Crystal & System & Theory & Remark & Isotropic hyperfine parameter a for ²⁷Al [MHz] & ²⁷Al anisotropic hyperfine constant b (A∥ = a + 2b) [MHz] \\
\hline
wurtzite AlN & substitutional calcium on the aluminum site next to substitutional carbon on the nitrogen site, charge +1, spin 1/2, about Cs symmetry, nucleus: Al with 3 N at 1.87 Å and 1 C at 1.97 Å, 3.3 Å from the atom with the most spin & DD-PBE0 on HSE06 geometries & this charge is never the stable one; the isotropic part lacks core polarization & 5.69 & -1.25 \\
corundum (Al$_2$O$_3$) & copper interstitial defect next to substitutional gallium on the aluminum site, charge 0, spin 1/2, about C3 symmetry, nucleus: Al with 6 O at 1.84 to 1.99 Å, 3.35 Å from the atom with the most spin, mean of 3 alike & HSE06 hybrid DFT & this charge is never the stable one; the isotropic part lacks core polarization & 4.22 & 0.33 \\